Computed values

1. bare m-HfO₂(1̄11) surface, Sn atom (in C6H18N3Sn; bonded to 3 N, and to 2 O of the surface) of the adsorbed product of the step Sn(NMe2)4 → Sn(NMe2)3* + NMe2*, adsorbed at an areal density of 0.76/nm²: PBEsol ΔSCF on r²SCAN+rVV10 geometries (remark: its lab check passed, but had no case like this; its calibration, in a metal, may not carry over; the product may have lower forms) Sn 3d5/2 binding energy (referenced to the vacuum level of the adsorbate-free surface, calibrated to one measured line) 491.87 eV
2. bare W(110) slab, Sn atom (bonded to 4 N, and to 3 W of the surface) of intact adsorbed Sn(NMe2)4, adsorbed at an areal density of 0.88/nm²: PBEsol ΔSCF on r²SCAN+rVV10 geometries (remark: its lab check passed, but had no case like this; its calibration, in a metal, may not carry over; at best metastable, as a reacted form is lower) BE(Sn 3d5/2) relative to the Fermi edge with single-line experimental calibration 485.39 eV